DFT results

Formula, Space group, System, Functional, Electronic density of states near the Fermi level (within about 0.4 eV) [states/eV per atom], Energy difference ΔE with respect to the unstrained lattice [meV atom⁻¹], Mean in-plane stress (negative in compression) [GPa]
B1 C1 Si4 Ti12, #189, (0001) plane strained biaxially by +0.8%, DFT-PBE, 0.625, 1.711, 2.390